Calculated properties

crystal  case  theory  remark  result
Ga-Zn-O in the amorphous phase (Ga:Zn at. ratio 1:1)  O atom (bonded to 2 Ga and 2 Zn; 3.40 Å from the defect) at interstitial H (charge -1; as a hydroxyl; nearest metals Zn at 2.4 Å, Ga at 2.5 Å, Ga at 2.6 Å, Zn at 2.7 Å and Ga at 3.0 Å)  LAK on r²SCAN geometries  such values missed their lab check; a learned potential made the glass; metals trap two of the electrons; includes a lasting rearrangement of the glass  ¹⁷O quadrupolar coupling constant C_Q 2.11 MHz
In-Ga-O in the amorphous phase (In:Ga at. ratio 1:2)  O atom (bonded to 2 In and 1 Ga; 3.83 Å from the defect) at an O vacancy holding one H (charge -1; as H on metal; the missing O was bonded to 2 In and 1 Ga; nearest metals In at 1.9 Å, In at 1.9 Å, Ga at 1.9 Å, In at 3.3 Å and Ga at 3.5 Å)  r²SCAN  such values missed their lab check; a learned potential made the glass; metals trap two of the electrons, and in HSE06 such forms are almost never as stable as charge +1  ¹⁷O quadrupolar coupling constant C_Q 3.64 MHz; quadrupolar asymmetry parameter ηQ 0.18